Calculated properties

rev-vdW-DF2 predicts that an ordered monolayer of the phosphonic acid C12H27O3P (R-PO(OH)2 → RPO3H* + ½ H2, R = dodecyl) on Ag(111) (clean surface) (surface density 4.63 molecules per nm², 1 in each cell) (remark: this kind of calculation missed its lab check; such tilts were far too large) has a chain tilt θt away from the perpendicular to the surface of 38 °. rev-vdW-DF2 gives an ordered monolayer of the thiol C12H10S (R-SH → RS* + ½ H2, R = biphenyl-4-yl) on Mo(110) (clean surface) (surface density 3.58 molecules per nm², 1 in each cell) (remark: this kind of calculation missed its lab check; such tilts were far too large) a chain tilt θt away from the perpendicular to the surface of 42 °. rev-vdW-DF2 gives an ordered monolayer of the thiol C18H38S (R-SH → RS* + ½ H2, R = octadecyl) on Rh(111) (clean surface) (surface density 4.02 molecules per nm², 1 in each cell) (remark: this kind of calculation missed its lab check; such tilts were far too large) a chain tilt θt away from the perpendicular to the surface of 46 °. rev-vdW-DF2 predicts that an ordered monolayer of the carboxylic acid C12H24O3 (R-COOH → RCOO* + ½ H2, R = 11-hydroxyundecyl) on W(110) (clean surface) (surface density 3.54 molecules per nm², 1 in each cell) (remark: this kind of calculation missed its lab check; such tilts were far too large; a carboxylate has bent over, and binds through its carbon too) has a chain tilt θt away from the perpendicular to the surface of 54 °. rev-vdW-DF2 gives an ordered monolayer of the alkyne C10H18 (R-C≡CH → RCC* + ½ H2, R = octyl) on Au(111) (clean surface) (surface density 4.58 molecules per nm², 1 in each cell) (remark: this kind of calculation missed its lab check; such tilts were far too large; without the herringbone reconstruction) a chain tilt θt away from the perpendicular to the surface of 40 °. rev-vdW-DF2 predicts that an ordered monolayer of the alcohol C8H18O (R-OH → RO* + ½ H2, R = octyl) on Ru(0001) (clean surface) (surface density 5.29 molecules per nm², 1 in each cell) (remark: this kind of calculation missed its lab check; such tilts were far too large) has a chain tilt θt away from the perpendicular to the surface of 26 °. rev-vdW-DF2 predicts that an ordered monolayer of the thiol C11H24S (R-SH → RS* + ½ H2, R = undecyl) on Co(0001) (clean surface) (surface density 4.76 molecules per nm², 1 in each cell) (remark: this kind of calculation missed its lab check; such tilts were far too large) has a chain tilt θt away from the perpendicular to the surface of 36 °. rev-vdW-DF2 predicts that an ordered monolayer of the phosphonic acid C11H23O3P (R-PO(OH)2 → RPO3H* + ½ H2, R = undec-10-enyl) on Cu(111) (clean surface) (surface density 3.64 molecules per nm², 1 in each cell) (remark: this kind of calculation missed its lab check; such tilts were far too large) has a chain tilt θt away from the perpendicular to the surface of 52 °. rev-vdW-DF2 gives an ordered monolayer of the silanetriol C11H26O3Si (O-H* + R-Si(OH)3 → O-Si(OH)2R* + H2O, R = undecyl) on β-Si3N4(0001) surface bearing 6.0 OH and 6.0 NH per square nanometer (surface density 2 molecules per nm², 1 in each cell) (remark: this kind of calculation missed its lab check; such tilts were far too large; the silanes aren't cross-linked) a chain tilt θt away from the perpendicular to the surface of 69 °.